* amorphous In-Ga-Zn oxide (In:Ga:Zn = 3:2:1), In atom (bonded to 6 O; 2.76 Å from the defect) at an O vacancy (charge +2; the missing O was bonded to 1 In, 2 Ga and 1 Zn; nearest metals Zn at 2.4 Å, Ga at 2.5 Å, In at 2.8 Å, Ga at 2.9 Å and Ga at 3.5 Å): r²SCAN (remark: such values missed their lab check, which had only other elements; a learned potential made the glass) ¹¹⁵In quadrupolar coupling constant C_Q 269 MHz, asymmetry η_Q of the quadrupole coupling tensor 0.89